Q: What does r2SCAN+SOC give for Zr substituting for Ti in Ti2O3 (Immm) (25% Zr)?
A: The density of states within about 0.4 eV of the Fermi energy is 0.536 states/eV per atom.

Q: What does GGA-PBEsol give for BaSrCaPbSe4 (P2/m, no. 10) (remark: doubtful)?
A: The orientationally averaged effective hole mass (harmonic average) is 0.472 mₑ.

Q: What does r2SCAN+SOC give for a (100)-oriented RuB surface (Immm, no. 71) (8.7 Å film) (remark: doubtful: it includes the strain energy of another functional's geometry)?
A: The surface energy is 2.70 J m⁻².

Q: What does HSE give for a (100)-oriented Sc2Pd2Ga surface (Immm, no. 71) (8.5 Å film)?
A: The density of states within about 0.2 eV of the Fermi energy is 0.529 states/eV per atom.

Task: estimate the r²SCAN result for a (10-10)-oriented Sc4RhPt2Zn surface (R-3m, no. 166) (4.0 Å film).
Answer: workfunction 3.08 eV

Task: estimate the GGA-PBEsol result for the (010) surface of NdO2 (C2/m) (6.0 Å film).
Answer: largest on-site spin moment 2.673 Bohr magnetons

Q: What does r²SCAN give for a (010)-oriented RbHg2InTe4 surface (I222, no. 23) (8.8 Å film)?
A: The ionization potential (IP) is 5.74 eV.

Task: estimate the SevenNet-l3i5 (machine-learned potential) result for Ta4Al5 (I4/mmm, no. 139).
Answer: second-order elastic constant C44 54.76 GPa, ν_VRH 0.389, longitudinal sound speed in the polycrystalline material 4.587 km/s, polycrystalline transverse sound velocity 1.958 km/s and Debye characteristic temperature from elastic data 258.4 K